With hybrid DFT (HSE06), we obtain for orthorhombic Cu2HgSiS2Se2 (Fmm2, no. 42) a theoretical minimum direct band gap of 1.375 eV.

With hybrid DFT (HSE06), we obtain for rhombohedral SnGe4SSe4 (R3m, no. 160) (uniaxially strained by -3% along [0001], zero transverse strain) a theoretical minimum direct band gap of 0.536 eV, a strain energy per atom of 2.414 meV atom⁻¹ and an axial stress under uniaxial loading (tensile positive) of -1.152 GPa.